clean (100) face of TiN versus amorphous Si3N4 carrying 4.3 NH2 and 4.3 NH groups per square nanometer, initial uptake of SiH3(NSi2H6) with no inhibitor, precursor supplied at 10 Pa; transition-state theory on rev-vdW-DF2//r²SCAN+rVV10 (no better than guessing on published processes) (remark: this method missed its lab check on sticking probabilities; first steps on ideal surfaces, not a film's selectivity; one patch of a glass that a learned potential made; the limits are for a further step that takes 1 s or no time; the slab has a lower form; this approach missed its lab check on selectivity; uptake on Si3N4 may be too low; uptake on TiN(100) may be too high); lower limit of log10 of the uptake rate on TiN(100) over that on Si3N4 (150 °C): 8.3; lower limit of log10 of the uptake rate on TiN(100) over that on Si3N4 (250 °C): 6.3; lower limit of log10 of the uptake rate on TiN(100) over that on Si3N4 (350 °C): 5.0; upper limit of log10 of the uptake rate on TiN(100) over that on Si3N4 (150 °C): 9.9